r2SCAN+SOC + Boltzmann transport with a constant mean free path run on LaRh₃B₂ (P6/mmm, #191), r²SCAN geometry (remark: not checked against measurements) finished: three-axis-averaged transverse orbital Δρ/ρ(0) at Bℓ = 100 T nm (ℓ the mean free path) = 0.81 %, three-axis-averaged transverse orbital Δρ/ρ(0) at Bℓ = 1000 T nm (ℓ the mean free path) = 36 %, orbital LMR at B × MFP = 100 T nm (mean of three axes) = 0.37 %, orbital LMR at B × MFP = 1000 T nm (mean of three axes) = 11 %
LDA on r2SCAN+rVV10 geometries run on freestanding (111)-oriented film of cubic HfO₂ (P-43m, 5 cation layers thick), surface loading of 2 H₂O for every 44 Å² of each face (remark: the same calculation in r2SCAN+rVV10 missed its lab check; the film left that phase as it relaxed, and what it became depends on the search; the bare film was held to its symmetry) finished: [E(slab + n H₂O) − E(bare slab) − n E(H₂O)]/n = -1.820 eV
GGA-PBEsol run on fluorinated α-Al2O3(0001), with 15.3 bridging F per nm², band of the antisymmetric Al-F stretch of F bonded to two Al (mixed with the skeletal bend at Al bonded to three F and three O; the higher in wavenumber of 2 such; one mode per cell), cell area 1.4 nm² (remark: not checked against measurements) finished: absolute IR intensity A per cell (E-field perpendicular to the surface) = 57 km/mol
PBEsol on rescaled r2SCAN geometries run on Ru (P6₃/mmc, #194), C–vacancy complex, C adjacent to 5 Ru (remark: not checked against measurements) finished: Eb of interstitial C to the vacancy (no ZPE, Eb > 0 for attraction) = 0.97 eV, C–vacancy binding energy (relative to interstitial C, positive for attraction, with r2SCAN ZPE correction) = 0.98 eV
a collision-limit estimate on r2SCAN-D4//PBE0-D3(BJ) run on the gas-phase reaction MgHCl → MgCl + H (remark: not checked against measurements) finished: log₁₀ of the upper-bound high-pressure-limit rate coefficient in s⁻¹ at 200 °C = -14.3, log₁₀ of the upper-bound high-pressure-limit rate coefficient in s⁻¹ at 300 °C = -9.0, log₁₀ of the upper-bound high-pressure-limit rate coefficient in s⁻¹ at 400 °C = -5.3
B2GP-PLYP-D3(BJ)//ωB97X-D3(BJ) run on the gas-phase dissociative electron attachment e⁻ + HfCl3(OH) → HfCl3 + OH⁻ (remark: not checked against measurements) finished: 0 K thermochemical threshold energy = 4.07 eV
DD-RSH-CAM run on rhombohedral BaTiO₃ (R3m, #160), Fᵢ (remark: the guest may have taken a host atom's site) finished: r_min(F–Ti), charge state q = +2 = 2.09 angstrom
HSE run on ScAl7N8 (Cm), interstitial Fe, an ordered alloy (remark: a lower state may be missing; less sure for a partly filled d or f shell; the host's gap may be too narrow; this method missed its lab check) finished: ε(+2/+3) − Ev = 0.79 eV, Ec − ε(+2/+3) = 4.59 eV, ε(+1/+2) − Ev = 2.32 eV, Ec − ε(+1/+2) = 3.06 eV, ε(0/+1) − Ev = 4.20 eV, Ec − ε(0/+1) = 1.17 eV
r2SCAN+rVV10 run on (001) surface of SnF₄, reaction Sn* + 4 F* + SiI4(g) → Sn vacancy + SnF3I(g) + SiFI3(g) at a top Sn atom (originally bonded to 6 F), 1.65 nm² surface cell (remark: this method missed its lab check on which materials etch) finished: ΔE_overall per atom removed = 3.24 eV
PBEsol ΔSCF on r2SCAN+rVV10 geometries run on α-cristobalite SiO₂(101) surface with 4.9 single silanol groups per nm², O atom (in Cl3HHfInO2; bonded to Hf and In) of the adsorbed product of the step In-O-H* + HfCl4 → In-O-HfCl3* + HCl (earlier: InMe3 binds at O-H and loses Me as CH4, then H2O replaces the grafted group's Me with OH, releasing CH4 (twice)), adsorbed at a surface density of 0.61 × 10¹⁴ per cm² (remark: not checked against measurements; the product may have lower forms) finished: O 1s core-level shift with respect to O bound to 2 H atoms in gaseous H₂O = -3.31 eV
HSE06 on r2SCAN geometries (VASP) run on SiC (P6₃mc, #186), one In atom replacing one Si atom at the (0001)-plane stacking fault SF(4,1), 4H, Zhdanov symbol read toward the Si-face, q = -1, referenced to its hexagonal site in bulk on the low-energy side of the polar stacking fault (remark: not checked against measurements; uncertain by about 0.005 eV from the potential step across the fault) finished: site energy at 0.3 Å from the fault center toward the cation face (cubic stacking) = 0.023 eV, E_site (cubic stacking, 2.2 Å from the fault midplane toward the anion face) = 0.098 eV, relative energy of the site with local hexagonal stacking 2.8 Å from the fault midplane on the cation-face side = -0.074 eV
HSE06 on r2SCAN geometries run on amorphous InGaZnO4, O atom (bonded to 2 Ga and 1 Zn; 2.45 Å from the defect) at an O vacancy holding one H (charge +1; as H on metal; the missing O was bonded to 2 Ga and 2 Zn; nearest metals Zn at 1.7 Å, Ga at 1.7 Å, Ga at 2.3 Å, Zn at 2.6 Å and Zn at 3.6 Å) (remark: such values missed their lab check; a learned potential made the glass) finished: electric quadrupole coupling constant C_Q of the O-17 nucleus = 4.07 MHz
r2SCAN molecular dynamics run on bare p(2×2) buckled-dimer (100) surface of silicon modified by adding 6.8 fluorine atoms per square nanometer, recoil ejection of SiF from the surface, individual trajectory after a 8.498 eV surface-normal kick toward the vacuum on SiF as a whole, linked to the slab by 3 Si–Si bonds, its Si located 1.51 Å below the uppermost atom, 1.18 nm² cell at 0 K finished: restoring force on SiF at 102.99 fs = 0.61 eV/Å, restoring force on SiF at 125.84 fs = 0.41 eV/Å
r²SCAN run on a-In–Ga–Zn–O with cation ratio In:Ga:Zn = 1:1:2, O atom (bonded to 3 In and 1 Zn; 3.00 Å from the defect) at an O vacancy (charge 0; the missing O was bonded to 3 In and 1 Zn; nearest metals In at 1.8 Å, Zn at 1.8 Å, In at 2.2 Å, In at 2.9 Å and Zn at 3.7 Å) (remark: not checked against measurements; a learned potential made the glass; with the core hole its sign may differ) finished: initial-state O 1s core-level binding energy shift relative to the O average in the defect-free film = 0.50 eV, O 1s binding energy shift without final-state effects, relative to the same atom in the absence of the defect = 0.17 eV
scalar-relativistic MP2 run on an isolated pair of neutral Cd and Ir atoms, lowest electronic state found, classical scattering by the repulsive part of the potential, by centre-of-mass energy (remark: not checked against measurements) finished: elastic momentum-transfer cross section Qm at 100 eV = 5.49 Å², elastic momentum-transfer cross section Qm at 300 eV = 3.59 Å²
HSE06 on r2SCAN geometries run on InP:Se (F-43m, N_Se = 7.3×10²⁰ cm⁻³, 3.7% of P sites), ordered neutral dopants, r2SCAN+rVV10 lattice parameters of the pristine host, spin-orbit coupling neglected (remark: this method missed its lab check) finished: calculated Δ(EC − EV) of the pristine host with the same density n of jellium-compensated electrons = -0.043 eV